First-principles data

Task: estimate the LDA result for ordered PbS$_{0.25}$Se$_{0.25}$Te$_{0.5}$ in Pmmm.
Answer: E − E(Pmm2 ordering) 34.65 meV atom⁻¹